DFT results

* elementary step AlH(CH$_{3}$)$_{2}$* → AlH(CH$_{3}$)* + CH$_{3}$* on IrAl(110) with mixed Al/Ir termination: rev-vdW-DF2 (remark: this method missed its lab check; a bond is so stretched that an adsorbate may be little more than its pieces; it probably has a faster way to split) forward activation barrier from the adsorbed reactant 0.36 eV
* *SiH$_{3}$SiH → *SiH$_{3}$ + *SiH on the Si-terminated (110) facet of Mo$_{5}$Si$_{3}$: r2SCAN+rVV10//rev-vdW-DF2 (remark: the same calculation in rev-vdW-DF2 missed its lab check; the saddle is mainly another motion than the bond's breaking) forward activation barrier from the adsorbed reactant 0.56 eV
* carbon-depositing step CNH$_{2}$* → NH$_{2}$* + C* on the (111) face of rhodium: r2SCAN+rVV10//rev-vdW-DF2 (remark: the same calculation in rev-vdW-DF2 missed its lab check; the slab's lower magnetic state isn't used) forward activation barrier from the adsorbed reactant 1.77 eV
* cleavage of hydrogen from surface-bound CH$_{3}$CN, with CH$_{2}$CN and H both staying adsorbed, on CoSi$_{2}$(111) terminated by silicon: r2SCAN+rVV10//rev-vdW-DF2 (remark: the same calculation in rev-vdW-DF2 missed its lab check) forward activation barrier from the adsorbed reactant 1.55 eV, transition-state energy relative to the gas-phase reactant 0.04 eV